- a Ga dangling bond (backed by three N) with added NH2 near the interface of Al2O3 on Al0.25Ga0.75N(0001), 0.8 Å into the Al0.25Ga0.75N from interface 1, the Ga face, (0001), of Al0.25Ga0.75N against Al2O3: DFT-HSE06 (remark: one site in one model; the passivant also bonds to other atoms; its depth differs with its charge) net spin moment (charge state +2) 0.00 μB
- silicon dangling bond back-bonded to three N atoms with an S atom added, near the interface of Si3N4 on the polar faces of GaN, 1.0 Å into the amorphous Si3N4 from interface 2, the N face, (000-1), of GaN against Si3N4: DFT-HSE06 (remark: one site in one model; the passivant also bonds to other atoms) net spin moment (charge state -1) 0.00 μB, length of the S atom's shortest bond, to Si (charge state -1) 2.075 Å, intrinsic atomic orbital (IAO) charge of the S atom (charge state -1) -0.49 e
- missing nitrogen atom with 2 added fluorine atoms near the interface of SiO2 with the polar faces of GaN, 1.3 Å into the GaN from interface 1, the Ga face, (0001), of GaN against SiO2: DFT-HSE06 (remark: one site in one model) net spin moment (charge state +1) 0.00 μB
- silicon vacancy near the interface of HfO2/SiO2 on the (110) surface of Si, 6.5 Å into the Si from interface 1, the upper (110) face of Si against SiO2, at a site bonded to 4 Si: DFT-HSE06 (remark: one site in one model) net spin moment (charge state -2) 0.00 μB, shortest distance across the vacancy, Si-Si (charge state -2) 2.56 Å
- Ti_W defect in freestanding single-layer 2H-WS2 at −2% biaxial strain: DFT-HSE06 (remark: the spin is unsure; such sites, shapes and spins missed their lab check) net spin moment (charge +1) 3 μB, net spin moment (charge 0) 2 μB
- regular Si-Si bond with added H and F near the interface of SiO2 on Si0.75Ge0.25(001) strained to Si, 1.6 Å into the Si0.75Ge0.25 from interface 1: DFT-HSE06 (remark: one site in one model) net spin moment (charge state +1) 1 μB, largest Hirshfeld spin of one atom, on Ge (charge state +1) 0.53 μB
- an O vacancy with added N near the interface of amorphous Al2O3 on amorphous InGaZnO4, 6.6 Å into the amorphous InGaZnO4 from interface 2: DFT-HSE06 (remark: one site in one model; its depth differs with its charge) net spin moment (charge state +2) 1 μB, length of the N atom's shortest bond, to O (charge state +2) 1.342 Å, intrinsic atomic orbital (IAO) charge of the N atom (charge state +2) -0.36 e, largest Hirshfeld spin of one atom, on N (charge state +2) 0.60 μB
- V_O + 2 F near the a-La2O3/a-HfO2 interface, 0.5 Å into the amorphous HfO2 from interface 1: DFT-HSE06 (remark: one site in one model) net spin moment (charge state 0) 0.00 μB
- interstitial O near the interface of SiO2 on the polar faces of 4H-SiC (model 3), 0.1 Å into the 4H-SiC from interface 1, the Si face, (0001), of 4H-SiC against SiO2, bonded to 1 C + 1 Si at charge 0: DFT-HSE06 (remark: one site in one model) net spin moment (charge state 0) 0.00 μB, length of the O atom's shortest bond, to C (charge state 0) 1.449 Å, intrinsic atomic orbital (IAO) charge of the O atom (charge state 0) -0.65 e
- an O vacancy with added NH near the interface of monoclinic HfO2(001) on amorphous SiO2, 0.7 Å into the monoclinic HfO2 from interface 1: DFT-HSE06 (remark: one site in one model) net spin moment (charge state +1) 1 μB, largest Hirshfeld spin of one atom, on N (charge state +1) 0.72 μB
- (001) silicon with a Si4O5N2 overlayer, Si dangling bond (backed by three Si, a model of the Pb1 centre) with As in place of the Si near the interface, 1.1 Å into the Si from interface 2: DFT-HSE06 (remark: one site in one model) net spin moment (charge state 0) 0.00 μB, length of the As atom's shortest bond, to Si (charge state 0) 2.344 Å, intrinsic atomic orbital (IAO) charge of the As atom (charge state 0) -0.19 e
- near-interface nitrogen interstitial in SiO2/Si(001) model 2, 1.3 Å into the Si from interface 1, bonded to 3 Si at charge +1, bonded to 3 Si at charge -1: DFT-HSE06 (remark: one site in one model; the defect moves or rebonds away from this site) net spin moment (charge state -1) 0.00 μB, length of the N atom's shortest bond, to Si (charge state -1) 1.681 Å, intrinsic atomic orbital (IAO) charge of the N atom (charge state -1) -1.11 e